Simulation summary

According to r2SCAN, tetragonal Cu2MnGaSe4 [I-4] has a field gradient Vzz (Mn) of -0.64 ×10²¹ V/m², a field gradient's asymmetry (Mn) of 0.00, a quadrupole coupling size (Mn) of 5.08 MHz, a highest NQR line (Mn) of 1.52 MHz, a field gradient Vzz (Ga) of 0.07 ×10²¹ V/m² and a field gradient's asymmetry (Ga) of 0.00.
According to r2SCAN, orthorhombic Y3O2(SeO3)2Cl [Pnma] has a field gradient Vzz (Se) of -36.0 ×10²¹ V/m², a field gradient's asymmetry (Se) of 0.14, a field gradient Vzz (Cl) of -2.36 ×10²¹ V/m², a field gradient's asymmetry (Cl) of 0.75, a quadrupole coupling size (Cl) of 4.67 MHz and a highest NQR line (Cl) of 2.55 MHz.